HSE06 with independent particles, at long wavelengths gives cinnabar (HgS) (wavelength: 193) a long-wave refractive index by independent particles on HSE06's bands of 2.51 and a long-wave birefringence by independent particles on HSE06's bands of 0.188. Experiment gives HgS (P3121) a refractive index of 2.854 (cinnabar, at 589 nm) and a size of the birefringence of 0.351 (cinnabar, single crystal, at 589 nm).
HSE06 with independent particles, at long wavelengths gives Al4SnGeTe2 (space group I-42m) (wavelength: 248) a long-wave refractive index by independent particles on HSE06's bands of 3.12 and a long-wave birefringence by independent particles on HSE06's bands of 0.017.
HSE06 with independent particles, at long wavelengths gives AuScO$_{2}$ (gold scandium oxide) (space group R-3m) (wavelength: 193) a long-wave refractive index by independent particles on HSE06's bands of 2.37 and a long-wave birefringence by independent particles on HSE06's bands of 0.277.
HSE06 with independent particles, at long wavelengths gives Ba$_{3}$Mg$_{2}$As$_{2}$F$_{4}$ (space group I4/mmm) (wavelength: 193) a long-wave refractive index by independent particles on HSE06's bands of 2.21 and a long-wave birefringence by independent particles on HSE06's bands of 0.094.
HSE06 with independent particles, at long wavelengths predicts that GeSe (space group Cmc2$_{1}$) (wavelength: 2000) has a long-wave refractive index by independent particles on HSE06's bands of 4.46 and a long-wave birefringence by independent particles on HSE06's bands of 0.804. When GeSe (Pnma) is measured, the refractive index is 4.25 (at 589 nm).
HSE06 with independent particles, at long wavelengths gives LuBi$_{3}$O$_{6}$ (lutetium bismuth oxide) (space group Pc) (wavelength: 193) a long-wave refractive index by independent particles on HSE06's bands of 2.28 and a long-wave birefringence by independent particles on HSE06's bands of 0.097.
HSE06 with independent particles, at long wavelengths gives wolframite-type ScNbO$_{4}$ (wavelength: 193) a long-wave refractive index by independent particles on HSE06's bands of 2.10 and a long-wave birefringence by independent particles on HSE06's bands of 0.099.
HSE06 with independent particles, at long wavelengths gives CsSi$_{8}$H (space group P2/m) (wavelength: 193) a long-wave refractive index by independent particles on HSE06's bands of 3.06 and a long-wave birefringence by independent particles on HSE06's bands of 0.160.
HSE06 with independent particles, at long wavelengths predicts that O1-NiO$_{2}$ (space group P-3m1) (wavelength: 589) has a long-wave refractive index by independent particles on HSE06's bands of 2.82 and a long-wave birefringence by independent particles on HSE06's bands of 0.565.
HSE06 with independent particles, at long wavelengths predicts that AgBiS$_{2}$ (silver bismuth sulfide) (space group P3$_{1}$21) (wavelength: 248) has a long-wave refractive index by independent particles on HSE06's bands of 3.22 and a long-wave birefringence by independent particles on HSE06's bands of 0.133.
HSE06 with independent particles, at long wavelengths predicts that GaP (gallium phosphide) (wavelength: 689) has a long-wave refractive index by independent particles on HSE06's bands of 2.87 and a long-wave birefringence by independent particles on HSE06's bands of 0.000. Experiment gives it a refractive index of 3.37 (sphalerite).
HSE06 with independent particles, at long wavelengths predicts that delta-TaON (wavelength: 193) has a long-wave refractive index by independent particles on HSE06's bands of 2.40 and a long-wave birefringence by independent particles on HSE06's bands of 0.030.
HSE06 with independent particles, at long wavelengths gives SnGeTe2 (space group Cm) (wavelength: 2000) a long-wave refractive index by independent particles on HSE06's bands of 5.56 and a long-wave birefringence by independent particles on HSE06's bands of 0.359.
HSE06 with independent particles, at long wavelengths predicts that ZnS (zinc sulfide) (space group P4$_{2}$/mnm) (wavelength: 193) has a long-wave refractive index by independent particles on HSE06's bands of 2.18 and a long-wave birefringence by independent particles on HSE06's bands of 0.009. As measured, ZnS (wurtzite, P63mc) has a size of the birefringence of 0.02. As measured, ZnS (β, F-43m) has a refractive index of 2.4.